Simulation summary

MgHfZn in P4/nmm by MACE-MPA-0 (machine-learned potential) (remark: doubtful: it relaxed to a cell whose proportions differ from the given one's by over 8%) -> bulk modulus 69 GPa
trigonal Cd7ZnTe8 in P3m1 by PET-MAD-S 1.6 (machine-learned potential) -> elastic constant C44 10.22 GPa, Poisson's ratio (Hill average) 0.355, longitudinal speed of sound in a polycrystal 3.118 km/s, transverse speed of sound in a polycrystal 1.479 km/s, elastic Debye temperature 152.4 K
cubic Lu6Al2O in Fm-3m by HSE03 -> Poisson's ratio (Hill average) 0.226, longitudinal speed of sound in a polycrystal 3.783 km/s, transverse speed of sound in a polycrystal 2.252 km/s, elastic Debye temperature 262.2 K
cubic Sr3InO in Pm-3m, +2% isotropic strain within the (001) plane by PBEsol -> volume 28 Å³ per atom
monoclinic BaBiO3 in C2/m, +1% isotropic strain within the (001) plane by r²SCAN -> longest distance from O to its first shell of neighbours 2.313 Å, strain normal to the (001) plane -0.922 %
orthorhombic HfNi5 in Cmmm, -1.5% isotropic strain within the (100) plane by PBEsol -> energy relative to the unstrained cell 4.275 meV/atom, mean in-plane stress, positive in tension -4.174 GPa
Cs2TeCl4IBr in I4mm by PBEsol -> longitudinal speed of sound in a polycrystal 2.169 km/s, transverse speed of sound in a polycrystal 1.221 km/s, elastic Debye temperature 124.1 K
Rb5AuI4 in I4/mmm, +0.5% biaxial strain in the (001) plane by PBEsol -> volume 48 Å³ per atom
rock-salt NaBr, under 6 GPa by PBEsol -> calculated band gap 4.7 eV; vs measured: NaBr (NaCl structure, Fm-3m) at ambient pressure: band gap 7.5 eV
monoclinic NaLi3B2F10 in C2/m, -0.5% isotropic strain within the (001) plane by PET-OMat-S (machine-learned potential) -> lowest optical phonon at the zone centre (negative if imaginary) -111.1 cm⁻¹
MgHg4STe4 in Imm2 by HISS -> volume 32 Å³ per atom
Sc2CS in I-42d by r²SCAN -> density 3.147 g/cm³, mean distance to the nearest neighbour 2.258 Å, lattice constant a 6.103 Å, lattice constant c 7.591 Å, mean distance from the Sc site to its 2 nearest neighbours 2.143 Å